Within LAK on r²SCAN geometries, an O atom (neighbours Zn at 1.90 Å (which has 4 O), Zn at 1.96 Å (3 O), Zn at 2.01 Å (4 O); 1.62 Å from the defect) at an O vacancy holding one H (charge 0; as H on metal; the missing O was bonded to 2 Ga and 1 Zn; nearest metals Ga at 1.9 Å, Ga at 2.1 Å, Zn at 2.5 Å, Zn at 2.8 Å and Zn at 2.8 Å) in amorphous oxide of Ga and Zn in the atomic ratio 1:5 (remark: a learned potential made the glass; it may ionize in a larger cell; this form is never the stable one in HSE06) is found to have a spin-up minus spin-down s-electron count in the atomic PAW sphere of 0.005 electrons and an atomic p spin population (PAW sphere) of 0.077 electrons.